DFT results

formula & symmetry & system & method & remark & result & observed \\
\hline
RhSbO4 & P21/c & (010) surface, 6.9 Å film & DFT-HSE06 & - & CBM depth below vacuum 5.4 eV & - \\
AgBS2 & - & (001) film, about 9 Å thick (on the ordered crystal's own axes) & DFT-HSE06 & - & CBM depth below vacuum 3.9 eV & - \\
UPt & R-3m & (11-20) surface, 5.7 Å film & DFT-PBEsol & - & E$_{surf}$ 1.8 J/m^2 & - \\
Sr$_{4}$Sb$_{2}$N & - & (100)-oriented film, thickness: approx. 10 Å, indexing: ordered cell & HSEsol+SOC & - & theoretical E$_{g}$ 0.0 eV & - \\
orthorhombic YIn$_{2}$N$_{3}$ & Immm & - & DFT-PBEsol & - & theoretical E$_{g}$ 0.5 eV & - \\
Cd2HgSeTe2 & Cm & N substituting for Se, 1 in 6 & DFT-HSE06 & - & theoretical maximum bandgap in the neighbourhood of the Fermi energy 0.688 eV; theoretical E$_{gap}$ (HOMO-LUMO) 0.000 eV & - \\
tetragonal CaFeNiSi$_{2}$ & I-4m2 & - & DFT-PBEsol & - & density of states within about 0.4 eV of the Fermi energy 0.587 states/eV per atom & - \\
Na4HgP2 & R-3m & (11-20) surface, 9.9 Å film & DFT-PBEsol & - & E$_{surf}$ 0.4 J/m^2 & - \\
Ti2WRu & P4/mmm & Pd substituting for Ru, 25% Pd & DFT-HSE06 & - & density of states within about 0.4 eV of the Fermi energy 0.590 states/eV per atom & - \\
tetragonal Mg$_{8}$LaZn$_{4}$ & I4/mmm & $\mathrm{Al_{Zn}}$ (site 1 of 2), 1 out of 16 & HSE12s & doubtful & density of states within about 0.4 eV of the Fermi energy 0.278 states/eV per atom & - \\
monoclinic LiMnF$_{4}$ & P2$_{1}$/c & (110) surface plane, 8.5 Å thick layer & r2SCAN+rVV10 & - & net spin moment 0.7 Bohr magnetons per atom & - \\
IrAu8 & I4/mmm & - & HISS & - & density of states within about 0.4 eV of the Fermi energy 0.372 states/eV per atom & - \\
tetragonal Mg$_{2}$Rh$_{3}$In & P4/mmm & - & DFT-r2SCAN & - & length of lattice vector a 3.140 Å; length of lattice vector c 9.335 Å & - \\
ScAgPtO4 & Imma & neutral Ag vacancy, 28-atom cell & DFT-r2SCAN & - & mean outward displacement of first-shell atoms from the defect site -0.003 Å; greatest distance moved by any host atom 0.068 Å & - \\
trigonal NaIrS$_{2}$ & P-3m1 & (10-10) surface plane, 15.7 Å thick layer & vdW-DF3-opt2 & - & E$_{vac}$ − E$_{VBM}$ 4.7 eV & - \\
rhombohedral gallium phosphide & R-3m & (0001) surface plane, 6.4 Å thick layer & DFT-r2SCAN & - & CBM depth below vacuum 2.9 eV & GaP (cubic, F-43m): electron affinity 3.8 eV \\